Within r²SCAN, FeCo2Pd3 (space group Cmmm, orthorhombic) is found to have a net magnetization of 1.38 μ_B/atom.